Task: estimate the OFR2 result for a Ti_Zr center in Zr2AuGe2 [P4/mbm] (1 in 12) (remark: doubtful: it includes the strain energy of another functional's geometry).
Answer: substitution energy 0.7 eV

Q: What does SG4 give for a Zn_Ge center (site 1 of 3) in La2Cu4Ge3As [P4mm] (1 in 9)?
A: The density of states within about 0.4 eV of the Fermi energy is 0.305 states/eV per atom.

Q: What does DFT (LDA) give for Ba2Sr2PBr5 [Immm] (remark: doubtful: it includes the strain energy of another functional's geometry)?
A: The ΔE_mix vs. C2/m Sr4PBr5 and C2/m Ba4PBr5 is -20.95 meV per atom.

Task: estimate the DFT-r2SCAN result for Nb4O5 [P42/nmc].
Answer: density of states within about 0.4 eV of the Fermi energy 0.293 states/eV per atom

Task: estimate the DFT-r2SCAN result for C substituting for N in CaLa2SnN [P2/m] (1 in 6).
Answer: substitution energy 2.6 eV

Q: What does DFT-r2SCAN give for Cd4MgHgZn2Te8 [Imm2]?
A: The direction-averaged hole mass mh (harmonic mean) is 0.255 mₑ and the ΔE_mix vs. Amm2 Cd2HgZnTe4 and Amm2 Cd2MgZnTe4 is 0.620 meV per atom.

Task: estimate the DFT-r2SCAN result for a V_Na[0] center in NaSrRu2O6 [Pmc21] (40-atom cell).
Answer: mean radial shift ⟨Δr⟩ of the defect's first neighbours (negative if inward) 0.050 Å and largest displacement magnitude among host-lattice atoms 0.072 Å

Task: estimate the DFT (LDA) result for Ta substituting for Ti (5-fold site) in Ti5P3 [P63/mcm] (1 in 20).
Answer: density of states within about 0.4 eV of the Fermi energy 0.871 states/eV per atom

Task: estimate the PET-OMat-S (machine-learned potential) result for Ta2Pt [I4/mcm].
Answer: B0 229 GPa

Task: estimate the DFT-PBEsol result for Cs3Rb2CuBi2 [R-3m].
Answer: effective mass of electrons 0.14 mₑ

Task: estimate the DFT-r2SCAN result for LiPoO2Br [P21/m].
Answer: volume 19 Å^3/atom

Q: What does TASK give for a Ru_Ta center in TaVO5 [Pnma] (1 in 4)?
A: The total spin magnetic moment of the cell is 3 μ_B and the largest on-site spin moment is 1.970 μ_B.